DFT results

* monoclinic MnPdTiSe4 (Cm): r²SCAN plasma frequency 2.44 eV, rms Fermi velocity 3.08 ×10⁵ m/s, resistivity times mean free path 27.2 ×10⁻¹⁶ Ω m², lowest plasma frequency 2.01 eV, highest plasma frequency 2.78 eV, resistivity times mean free path along best axis 22.3 ×10⁻¹⁶ Ω m²
* Sc2SbSe (Pmmn): r²SCAN plasma frequency 3.30 eV, rms Fermi velocity 4.76 ×10⁵ m/s, resistivity times mean free path 21.8 ×10⁻¹⁶ Ω m², lowest plasma frequency 2.79 eV, highest plasma frequency 3.97 eV, resistivity times mean free path along best axis 14.7 ×10⁻¹⁶ Ω m²
* tetragonal VNi4Pt3 (I4/mmm): r²SCAN plasma frequency 4.02 eV, rms Fermi velocity 3.22 ×10⁵ m/s, resistivity times mean free path 11.4 ×10⁻¹⁶ Ω m², lowest plasma frequency 3.43 eV, highest plasma frequency 4.29 eV, resistivity times mean free path along best axis 10.3 ×10⁻¹⁶ Ω m²
* tetragonal Ca2Pt3AuGa4 (P-4m2): r²SCAN plasma frequency 4.98 eV, rms Fermi velocity 6.24 ×10⁵ m/s, resistivity times mean free path 13.0 ×10⁻¹⁶ Ω m², lowest plasma frequency 3.73 eV, highest plasma frequency 5.50 eV, resistivity times mean free path along best axis 10.5 ×10⁻¹⁶ Ω m²
* tetragonal ZrBi2 (I4/mcm): r2SCAN+rVV10 plasma frequency 1.95 eV, rms Fermi velocity 4.43 ×10⁵ m/s, resistivity times mean free path 59.8 ×10⁻¹⁶ Ω m², lowest plasma frequency 1.73 eV, highest plasma frequency 2.33 eV, resistivity times mean free path along best axis 42.6 ×10⁻¹⁶ Ω m²
* tetragonal Ti4TaPt5 (P4/mmm): r²SCAN plasma frequency 5.18 eV, rms Fermi velocity 5.31 ×10⁵ m/s, resistivity times mean free path 10.3 ×10⁻¹⁶ Ω m², lowest plasma frequency 4.91 eV, highest plasma frequency 5.31 eV, resistivity times mean free path along best axis 9.61 ×10⁻¹⁶ Ω m²
* TiBe3 (R-3m): r²SCAN plasma frequency 3.53 eV, rms Fermi velocity 3.84 ×10⁵ m/s, resistivity times mean free path 16.6 ×10⁻¹⁶ Ω m², lowest plasma frequency 3.44 eV, highest plasma frequency 3.58 eV, resistivity times mean free path along best axis 16.0 ×10⁻¹⁶ Ω m²
* orthorhombic Sr2Ni2Cu (Immm): r²SCAN plasma frequency 3.46 eV, rms Fermi velocity 4.92 ×10⁵ m/s, resistivity times mean free path 20.9 ×10⁻¹⁶ Ω m², lowest plasma frequency 2.77 eV, highest plasma frequency 3.82 eV, resistivity times mean free path along best axis 17.3 ×10⁻¹⁶ Ω m²
* hexagonal GdPtP (P-6m2): r²SCAN plasma frequency 3.71 eV, rms Fermi velocity 6.15 ×10⁵ m/s, resistivity times mean free path 24.0 ×10⁻¹⁶ Ω m², lowest plasma frequency 3.38 eV, highest plasma frequency 3.87 eV, resistivity times mean free path along best axis 23.6 ×10⁻¹⁶ Ω m²
* orthorhombic Sc3Mg2Pd3 (Immm): r²SCAN plasma frequency 4.80 eV, rms Fermi velocity 5.64 ×10⁵ m/s, resistivity times mean free path 13.0 ×10⁻¹⁶ Ω m², lowest plasma frequency 4.33 eV, highest plasma frequency 5.07 eV, resistivity times mean free path along best axis 11.4 ×10⁻¹⁶ Ω m²
* La3Ag2Ga3 (Cmcm): r²SCAN plasma frequency 2.52 eV, rms Fermi velocity 2.96 ×10⁵ m/s, resistivity times mean free path 25.2 ×10⁻¹⁶ Ω m², lowest plasma frequency 2.05 eV, highest plasma frequency 3.07 eV, resistivity times mean free path along best axis 19.2 ×10⁻¹⁶ Ω m²
* BaPdAuIn2 (P4/nmm): r²SCAN plasma frequency 4.34 eV, rms Fermi velocity 6.41 ×10⁵ m/s, resistivity times mean free path 17.4 ×10⁻¹⁶ Ω m², lowest plasma frequency 3.10 eV, highest plasma frequency 4.84 eV, resistivity times mean free path along best axis 13.9 ×10⁻¹⁶ Ω m²